DFT results

Calculations on InGa$_{2}$AsNSb (P1) with SevenNet-l3i5 (machine-learned potential) yield a bulk modulus of 49 GPa.